Compound & Space group & System & Method & Computed E$_{g}$ (direct) [eV] \\
\hline
Hf3TiO8 & P2/m & on the lattice of Hf3ZrO8 & LAK & 2.686 \\